Formula  Symmetry  Theory  Remark  Formation energy [eV/atom]
InLaOSe2  Aem2, No. 39  SevenNet-l3i5 (machine-learned potential)  -  -1.81
Al2AuNaSe4  I-4, No. 82  PET-MAD-S 1.6 (machine-learned potential)  -  -0.88
Ni2HfZrGe4  P4mm, No. 99  LDA  doubtful: it includes the strain energy of another functional's geometry  -0.63
Al3Ga2PSb4  R3m, No. 160  HSE06  -  -0.31
Cs2KRbAu2P2  Pm  LDA  -  -0.50
RbSbO2  C2/c  PBEsol+D3(BJ)  doubtful: it includes the strain energy of another functional's geometry  -1.63
MgBi2  I4122  PBEsol  -  -0.06
BaCsCl3  P4/mbm, No. 127  PET-OMat-S+D3(BJ) (machine-learned potential)  -  -2.57
PrAuSi  P63mc  PET-OMat-S (machine-learned potential)  doubtful  -0.82
RhV2C  R3m, No. 160  SOGGA  doubtful: it includes the strain energy of another functional's geometry  -0.51
Be2Rb2BrCl5  Cm, No. 8  PBEsol  -  -1.70
AlGa2In2P5  Imm2, No. 44  LDA  -  -0.37